Simulation summary

tetragonal CaCdSi₂N₄ in I4̄ (constrained to the CaZnSi₂N₄ lattice) was studied in r2SCAN+D4 (remark: doubtful), where its refractive index difference n_e − n_o equals -0.045.
Within SCAN, cubic Ba₂TlTaO₆ in Fm3̄m is found to have a cell volume per atom of 15 Å³ per atom.
LiHfPtIn in F-43m was studied in r2SCAN, where its cell volume per atom equals 17 Å³ per atom.
tetragonal TaAsO₅ in P4/nmm was studied in SevenNet-0 (machine-learned potential), where its bulk modulus K equals 119 GPa.
Within r2SCAN, cubic FrCsAgScCl₆ in F4̄3m is found to have a calculated smallest valence-to-conduction band gap at the same k-point of 3.694 eV.
Within PBEsol, trigonal Al₂AsSb in P3m1 (-2.4% (101̄0) biaxial strain) is found to have a lattice constant c of 6.723 angstrom, a ρ_calc of 4.128 g/cm3, an average distance from each atom to its closest neighbor of 2.489 angstrom, a minimum first-shell coordination distance d_min of Sb of 2.588 angstrom, a largest Sb–ligand distance in the first coordination shell of 2.627 angstrom and a (101̄0) out-of-plane strain of 1.726 %.
trigonal BaAg₂Te₂ in P3̄m1 was studied in HSE06, where its m_e* equals 0.15 m0.
monoclinic Ag₂Sb₂SeS₅ in Cm was studied in HSE06, where its calculated VBM–CBM gap equals 0.0 eV.
Within MACE-MPA-0 (machine-learned potential), tetragonal CaPt₃P in I4mm is found to have a cell volume per atom of 18 Å³ per atom.
tetragonal TiMo₇ in P4/mmm (-1% (001) biaxial strain) was studied in PBEsol, where its density of states within about 0.2 eV of the Fermi energy equals 0.494 states/eV per atom, its ΔE vs. the undeformed cell equals 4.860 meV atom⁻¹ and its ⟨σ_∥⟩ (tension positive) equals -5.297 GPa.
trigonal MgZn₂S₃ in P3m1 (+1% (0001) biaxial strain) was studied in r2SCAN, where its unit cell dimension a equals 3.906 angstrom, its lattice constant c equals 9.442 angstrom, its ρ_calc equals 3.343 g/cm3, its average distance from each atom to its closest neighbor equals 2.355 angstrom, its minimum first-shell coordination distance d_min of Mg equals 2.410 angstrom and its largest Mg–ligand distance in the first coordination shell equals 2.450 angstrom.
Within PBEsol, rhombohedral RbAu₃Si in R3m is found to have a Voigt–Reuss–Hill shear modulus of 19.54 GPa, a Hill-averaged Young's modulus of 53.57 GPa, a stiffness matrix element C11 of 124.5 GPa, a stiffness matrix element C12 of 72.72 GPa, a stiffness matrix element C13 of 49.78 GPa and a stiffness matrix element C33 of 70.33 GPa.